Calculated properties

| crystal | space group | system | functional | result |
|---|---|---|---|---|
| ordered W$_{0.5}$Mo$_{0.5}$ | Cmmm | (0 1 0) slab, 6.7 Å slab | PBE | mean distance to the nearest neighbour 2.688 Å; distance between the film's outermost nuclei 4.359 Å; shortest distance between two atoms 2.666 Å |
| O$_{4}$TiW | P-42$_{1}$m | (0 0 1) slab, 11.6 Å slab | PBE | mean distance to the nearest neighbour 1.929 Å; distance between the film's outermost nuclei 10.33 Å; shortest distance between two atoms 1.889 Å |
| LaNiSiZn | Cmmm | (1 0 0) slab, 4.2 Å slab | PBE | mean distance to the nearest neighbour 2.510 Å; distance between the film's outermost nuclei 3.460 Å; shortest distance between two atoms 2.298 Å |
| ordered Sc$_{0.5}$In$_{0.5}$N | R-3m | (11-20) slab, 4.9 Å slab | r2SCAN | mean distance to the nearest neighbour 2.186 Å; distance between the film's outermost nuclei 3.276 Å; shortest distance between two atoms 2.088 Å |
| In2GaAs3 | Imm2 | (100) surface, 4.2 Å film | PBEsol | mean distance to the nearest neighbour 2.474 Å; distance between the film's outermost nuclei 2.682 Å; shortest distance between two atoms 2.397 Å |
| MoN$_{2}$Ti | P-3m1 | (10-10) slab, 9.8 Å slab | PBEsol | mean distance to the nearest neighbour 2.076 Å; distance between the film's outermost nuclei 8.598 Å; shortest distance between two atoms 1.969 Å |
| ordered Ge$_{0.5}$Si$_{0.5}$O$_{2}$ | Cmmm | (1 0 0) slab, 9.1 Å slab | PBEsol | mean distance to the nearest neighbour 1.772 Å; distance between the film's outermost nuclei 8.579 Å; shortest distance between two atoms 1.696 Å |
| PbSb$_{2}$Te$_{4}$ | R-3m | 2D form, 2-layer-thick film | r2SCAN+rVV10 | mean distance to the nearest neighbour 3.087 Å; height between the outermost atoms 25.38 Å; mean spacing of the layers 14.19 Å |